Calculated properties

| crystal | symmetry | method | remark | net moment [μB/atom] |
|---|---|---|---|---|
| NbZr2ScN4 | I-4m2, no. 119 | r²SCAN | - | 0.00 |
| Sc2NCl | P63/mmc, no. 194 | r²SCAN | - | 0.00 |
| GaLi2 | P6/mmm, no. 191 | r²SCAN | - | 0.00 |
| body-centered cubic vanadium metal | - | r²SCAN | - | 0.00 |
| HfCuKSe3 | P21/m, no. 11 | HSE | - | 0.00 |
| Li5NaO3 | P4/nmm, no. 129 | r²SCAN | - | 0.00 |
| AlIr4Ti3 | I4/mmm, no. 139 | r²SCAN | - | 0.00 |
| Na2Si2O5 (disodium disilicate) | P2/c, no. 13 | r²SCAN | - | 0.00 |
| V4Ga6Ca5O24 | I4122, no. 98 | HSE | - | 0.00 |
| IrOs3LaAs12 | R-3, no. 148 | r²SCAN | - | 0.00 |
| MoLuO3 | Pnma, no. 62 | r²SCAN | - | 0.00 |
| TiThLaRbO6 | P4/nmm, no. 129 | r²SCAN | - | 0.00 |
| hexagonal GaInO3 | P63/mmc, no. 194 | r²SCAN | - | 0.00 |
| Mg(BF4)2 (magnesium fluoroborate) | C2/m, no. 12 | r²SCAN+rVV10 | - | 0.00 |
| Hf2Ge8TaMoF32 | P-1, no. 2 | r²SCAN+rVV10 | the magnetic order is undecided | 0.07 |
| HfY8N8F2 | C2/m, no. 12 | r²SCAN+rVV10 | - | 0.00 |
| Ba2AgRuO6 | Pmc21 | r²SCAN | - | 0.00 |
| ordered Cs0.5Rb0.5 | Pmma, no. 51 | r²SCAN | - | 0.05 |
| Ni6TiSi | Fm-3m, no. 225 | r²SCAN | - | 0.00 |
| La24CsO36 | C2/m, no. 12 | r²SCAN | - | 0.00 |
| CuAl2O4H | P21/m, no. 11 | r²SCAN+D4 | - | 0.00 |
| TeO3 | Im-3 | r²SCAN | - | 0.00 |
| Rh2In3Sb | Fmm2 | r²SCAN | - | 0.00 |
| Ni11Mo3C2 | Cmmm, no. 65 | r²SCAN | the magnetic order is undecided | 0.19 |